DFT results

| crystal | space group | theory | remark | calculated band gap [eV] |
|---|---|---|---|---|
| MnP-type FeP | Pnma | AM05 | not the ground state | 0.00 |
| HfSnO4 | Cmmm | PBE0@PBE | - | 4.91 |